Simulation summary

Crystal  Symmetry  Case  Functional  Result
EuNb2O6  P4/mmm  -  PBEsol  largest spin moment on one atom 6.416 μB
monoclinic Ti3O5  C2/m  (100) in-plane biaxial strain of +0.5%  PBEsol  density of states within about 0.4 eV of the Fermi level 0.377 states/eV per atom; energy relative to the unstrained cell 0.494 meV/atom; mean in-plane stress, positive in tension 1.825 GPa
Mo2SeTe3  P-6m2  +1% biaxial strain in the (0001) plane  GLLB-SC  calculated smallest direct gap 0.596 eV
zircon-type HfSiO4  -  +1.2% axial strain in the [100] direction  PET-MAD-S 1.6 (machine-learned potential)  energy relative to the unstrained cell 1.850 meV/atom; uniaxial stress, positive in tension 4.493 GPa